Computed values

Within DD-PBE0 on HSE06 geometries, Mg on Hf's site next to Nb on Hf's site in monoclinic HfO2 (P21/c) (charge -2, spin 1/2, about C1 symmetry, nucleus: Nb with 7 O at 1.92 to 2.31 Å, part of the defect and with the most spin) (remark: transition-metal guests' couplings missed their lab check; much of the isotropic part may be the PAW potential's error; the PAW potential put a test molecule's isotropic part far off; the orbital term is left out, and may be large) is found to have a ⁹³Nb isotropic hyperfine coupling constant of -240 MHz.

Cleavage along the (01-11) plane of rhombohedral Al2O3 (#167) (corundum-type structure, a corrugated cut whose sides interlock by 0.44 Å, with O outermost on both sides) was studied in r2SCAN+rVV10 on r2SCAN geometries (remark: not checked against measurements; may depend on the slab's thickness), where its relaxed cleavage energy (sum over both faces, 1×1 cell) equals 5.09 J m⁻².

gaseous SnOBr2 (name: dibromooxotin) was studied in binary-encounter-Bethe (BEB) theory on G0W0 levels//ωB97X-D3(BJ) (remark: not checked against measurements), where its electron energy E_max at peak ionization cross section equals 66 eV.

Within ωB97X-D3(BJ), the transition state of the gas-phase oxidative addition Mo(EtCp)2 + CH4 → MoH(EtCp)2(CH3) (triplet path) is found to have a length of the C-H bond being cleaved of 1.42 angstrom, a Mayer bond order of the scissile carbon–hydrogen bond of 0.38, a forming Mo–C bond length of 2.27 angstrom, a Mayer bond order of the developing molybdenum–carbon bond of 0.67, a forming Mo–H bond length of 1.69 angstrom and a Mayer bond order of the developing molybdenum–hydrogen bond of 0.57.